Computed values

Task: estimate the r²SCAN+rVV10//rev-vdW-DF2 result for dissociation of adsorbed AlH2(N(CH3)2) into adsorbed AlH2 and adsorbed N(CH3)2 on Al/Ru-terminated RuAl(110) (remark: the same calculation in rev-vdW-DF2 missed its lab check; the slab's lower magnetic state isn't used).
Answer: activation energy from the adsorbed reactant 1.11 eV and apparent activation energy relative to the gas-phase reactant -3.21 eV

Q: What does a collision-limit estimate on ωB97M-V//PBE0-D3(BJ) give for the gas-phase reaction MgCp(OtBu) → MgCp + OtBu (remark: not checked against measurements)?
A: The upper bound on log10(k∞/s⁻¹) at 200 °C is -27.1, the upper bound on log10(k∞/s⁻¹) at 300 °C is -19.2 and the upper bound on log10(k∞/s⁻¹) at 400 °C is -13.6.

Q: What does HSE06-D3(BJ)//r²SCAN+rVV10 give for the reaction CH3* → CH2* + H* (decomposition of an adsorbed fragment; the group's H moves to a surface As atom that is bonded to its site, and its C atom bonds to a surface In atom that is two bonds from its site) at two bonded surface atoms (In-CH3 and As-H) on otherwise clean InAs(110) surface (in-plane supercell area 1.57 nm²) (remark: not checked against measurements)?
A: The Δ_rE is 1.97 eV.

Task: estimate the DFT-HSE06 result for the zinc–vacancy complex (Zn_Ga–V_Ga) in zinc-blende GaAs (total spin moment of 1 μB in the -1 charge state and 0 μB in the -2 charge state) (remark: the same atoms are lower as another defect; the spin is unsure; the pair isn't bound at some charges).
Answer: E(1-/2-) - E_VBM 0.51 eV and E_CBM - E(1-/2-) 0.84 eV

Task: estimate the DFT-PBEsol result for the band of the Si-N stretch of NH2 bonded to Si (one mode per cell) at the reacting site after the step NH3(g) → NH2* + H* (at two bonded surface atoms (bare Si and bare Si)) on otherwise H-covered Si(110) (1.3 nm² cell) (remark: the product may have lower forms).
Answer: avg. bond length (stretching bonds) 1.738 Å

Task: estimate the LAK on r²SCAN geometries result for an In atom (with a share of the trapped electrons; neighbours O at 2.06, 2.28, 2.43 and 2.48 Å; nearest metal Ga at 2.70 Å; 1.53 Å from the defect) at an O vacancy (charge 0; the missing O was bonded to 1 In and 2 Ga; nearest metals Ga at 1.5 Å, In at 1.5 Å, Ga at 2.5 Å, Ga at 3.3 Å and In at 3.4 Å) in amorphous In-Ga oxide (In:Ga = 1:2) (remark: such values missed their lab check, which had only other elements; a learned potential made the glass).
Answer: C_Q(¹¹⁵In) -390 MHz and EFG asymmetry parameter η 0.59

Q: What does r²SCAN ΔSCF on r²SCAN+rVV10 geometries give for an N atom (in C6H18AlN3; bonded to 2 C and Al, and to Si of the surface) of reacted Al(NMe2)3 (inserted into a surface Ge-Si bond) on Si0.5Ge0.5(100)-(2×1):H with one H per dimer atom (adsorbate coverage of 0.82 per nm²) (remark: its lab check passed, but had no case like this; one random arrangement of the alloy; other products may be lower)?
A: The BE(N 1s) relative to E_vac of the surface prior to adsorption (single-line experimental calibration) is 404.42 eV.

Q: What does rev-vdW-DF2 give for CH2 adsorbed on the Ir(111) surface with 3.1 preadsorbed acetylacetonate ligands per nm² (1.61 nm² cell, acac: acetylacetonate) (remark: the layer rearranges into a lower form than its reference; the layer has a lower arrangement that the search missed; the search may have missed a lower arrangement of the layer)?
A: The nearest surface Ir distance from adsorbate C is 2.02 Å, the nearest surface Ir distance from adsorbate H is 1.79 Å and the maximum C-H bond length within the adsorbate is 1.25 Å.